Simulation summary

AuCo8Hf3 (space group R3m, #160)
functional: MACE-MPA-0 (machine-learned potential)
second-order elastic constant C44: 61.91 GPa
Poisson's ratio from the Hill-averaged bulk and shear moduli: 0.336
aggregate compressional wave velocity V_P: 4.657 km s⁻¹
S-wave velocity of the polycrystalline material: 2.316 km s⁻¹
Debye temperature Θ_D from the average sound velocity: 325.3 K

Al3Cu3Ru (space group R3m, #160)
functional: PET-OMat-S (machine-learned potential)
second-order elastic constant C44: 39.29 GPa
Poisson's ratio from the Hill-averaged bulk and shear moduli: 0.335
aggregate compressional wave velocity V_P: 5.337 km s⁻¹
S-wave velocity of the polycrystalline material: 2.660 km s⁻¹
Debye temperature Θ_D from the average sound velocity: 371.7 K

ordered Mg0.5Hg0.25Zn0.25Te (space group Pm, #6)
functional: SevenNet-l3i5 (machine-learned potential)
lowest q = 0 optical phonon frequency ν_opt (minus sign if imaginary): 21.19 1/cm

AlBa2PSi (space group P21/m, #11)
functional: PET-OMat-S (machine-learned potential)
heat of formation: -0.61 eV/atom

BaCoCu2 (space group R-3m, #166)
functional: DFT-PBEsol
total magnetic moment per atom: 0.24 Bohr magnetons per atom

CaCu2S2 (space group P-3m1, #164)
functional: SCAN
remark: doubtful: it includes the strain energy of another functional's geometry
heat of formation: -1.10 eV/atom

ordered Cs0.5K0.5InO (space group Cm, #8)
functional: WC
calculated E_g: 0.71 eV

CrAs2 (space group P-6m2)
functional: DFT-PBEsol
VRH shear modulus G: 53.16 GPa
E_Hill: 137.5 GPa
second-order elastic constant C11: 146.4 GPa
second-order elastic constant C12: 76.93 GPa
second-order elastic constant C13: 68.75 GPa
second-order elastic constant C33: 326.4 GPa